DFT results

| Formula | Space group | Functional | Theoretical band gap by G0W0, before the exciton [eV] |
|---|---|---|---|
| T2-MgAl2C2 | P-3m1 | G₀W₀@r²SCAN, before the exciton | 2.79 |